Crystal & Space group & System & Theory & Remark & Highest phonon wavenumber at q = 0 (without LO–TO splitting) [1/cm] \\
\hline
As4S3O & #1 & +3% biaxial strain in the (001) plane, other dimensions held & rVV10 & without LO-TO splitting & 445 \\
Cr3Ge & #223 & -3% biaxial strain in the (001) plane, other dimensions held & DFT-HSE06 & without LO-TO splitting & 393 \\